Simulation summary

Within r²SCAN+rVV10, Li4CuAlSi2 (P-4m2) is found to have a volume of 13.2 Å³ per atom.
TiWB2 (Pmma) was studied in DFT (r2SCAN), where its volume equals 10.3 Å³ per atom.
Pt2Tl (P6/mmm) was studied in DFT-PBEsol, where its volume equals 20.4 Å³ per atom.
Within r²SCAN+rVV10, Sn4TeSe7 (P3m1) is found to have a volume of 27.2 Å³ per atom.